Computed values

Ag2AsSe2S in Cmc21, #36
functional: r2SCAN+rVV10
width of hyperbolic range: 0.38 eV
mean interband ε2 from 800 to 2500 nm: 6.3

BiSb in Pmma, #51
functional: r2SCAN+rVV10
width of hyperbolic range: 0.29 eV
mean interband ε2 from 800 to 2500 nm: 70

IrRhCa2Ge4 in Amm2, #38
functional: r²SCAN
width of hyperbolic range: 0.00 eV
mean interband ε2 from 800 to 2500 nm: 25

Ga2PdLa8 in C2/m, #12
functional: r²SCAN
width of hyperbolic range: 0.00 eV
mean interband ε2 from 800 to 2500 nm: 52